Simulation summary

We ran ωB97X-D3(BJ) on gaseous Sn(CH2tBu)Cl3⁺ (doublet, cation of: trichloro(neopentyl)tin) (remark: the ion is at best metastable) and found that its zero-point energy is 4.153 eV.
When gaseous B2Br4⁺ (doublet, cation of: diboron tetrabromide) is calculated with ωB97X-D3(BJ), the zero-point energy is 0.289 eV, the lowest harmonic wavenumber is 36 cm-1 and the highest harmonic wavenumber is 997 cm-1.